Calculated properties

HSE run on ScCsF₄ (P4/mbm) finished: theoretical minimum direct energy gap = 8.69 eV
HSE run on AgAsP₃Br (P2₁) finished: theoretical minimum direct energy gap = 1.19 eV